Sn5SiO3 in P21; GGA-PBEsol; atomic volume: 24.8 A^3/atom
Ca2LuNO2 in I4/mmm, (001) slab; r²SCAN; surface energy: 0.65 J m⁻²
HfO6Ti2 in I41/amd; r²SCAN+rVV10; ρ_calc: 5.60 g/cm3; formation energy ΔE_cp relative to the most competing phases: 51 meV atom⁻¹; cohesion energy: 7.23 eV per atom
Fr2O3Si in C2/m; GGA-PBEsol; computed minimum direct band gap: 3.41 eV